With HSE06, we obtain for a Zn–Zr defect pair (ZnIn–ZrIn) in bixbyite indium sesquioxide (Ia3̄) (charge +1, spin 1/2, on the In site with 6 O at a mean 2.19 Å and the In site with 6 O at a mean 2.19 Å, about C1 symmetry, nucleus: In with 6 O at 2.14 to 2.27 Å, 2.27 Å from the atom with the most spin) (remark: the isotropic part lacks core polarization) an A(¹¹⁵In) principal value (smallest in magnitude) of -53.3 MHz, a principal ¹¹⁵In hyperfine coupling constant of intermediate magnitude of -55.2 MHz and an A(¹¹⁵In) principal value (largest in magnitude) of -59.8 MHz.